DFT results

[r²SCAN] NbCoB₃ (Cmcm): average net Bader charge per Nb atom = 1.48 e, average net Bader charge per Co atom = 0.24 e, average net Bader charge per B atom = -0.57 e
[r²SCAN] La₂ScIn (P4/mmm): reflectivity for light of wavelength 450 nm = 57 %, reflectivity for light of wavelength 550 nm = 56 %, reflectivity for light of wavelength 633 nm = 63 %, reflectivity for light of wavelength 650 nm = 63 %
[HSE06] Cs3TlAu6S5 (P31m): theoretical minimum vertical gap between the valence and conduction bands = 3.14 eV, theoretical Eg (with SOC) = 2.91 eV, theoretical SOC-corrected minimum direct gap = 3.06 eV
[r²SCAN] NiGaV₃Se₈ (R3m): absolute value of eQV_zz/h at the gallium nucleus = 1.38 MHz, position of the highest-frequency peak in the gallium NQR spectrum = 0.692 MHz, V-site Vzz = -1.76 ×10²¹ V/m², EFG asymmetry parameter η at the V site = 0.86, absolute value of eQV_zz/h at the vanadium nucleus = 2.21 MHz, position of the highest-frequency peak in the vanadium NQR spectrum = 0.437 MHz